Simulation summary

Calculations on Hf3ZrFe4 intermetallic (#123) with PBEsol yield a DOS within ~0.4 eV of E_F of 0.617 states/eV per atom.

Calculations on CuGeAsS (#160) with r2SCAN yield a DOS within ~0.4 eV of E_F of 0.089 states/eV per atom.